Calculated properties

When AgMg2AlTe4 (I-42m) is calculated with HSE06, the electronic permittivity is 5.91, the refractive index is 2.43, the birefringence is 0.040, the reflectance below the gap is 0.174 and the electronic polarisability is 37.7 Å³ per formula unit.
When calcium dihydrogen diphosphate (C2/c) is calculated with r²SCAN, the rms displacement at 298 K (P, a) is 0.088 Å, the rms displacement at 298 K (P, b) is 0.086 Å, the rms displacement at 298 K (P, c) is 0.099 Å, the rms displacement at 298 K (O, a) is 0.120 Å, the rms displacement at 298 K (O, b) is 0.105 Å and the rms displacement at 298 K (O, c) is 0.129 Å.